Calculated properties

HSE06 run on model 3 of an N-containing O vacancy near the interface of SiO2 on Si(001), within non-crystalline SiO2, 1.8 Å from interface no. 1 (remark: one site in one model; includes a wider rearrangement of the stack; the defect moves or rebonds away from this site; its depth differs with its charge; not checked against measurements) finished: energy released on binding a free N atom, with the defect in charge state 0 both before and after = 6.53 eV, dissociation energy to release a free N atom with the Fermi level at midgap of Si (positive if bound) = 6.53 eV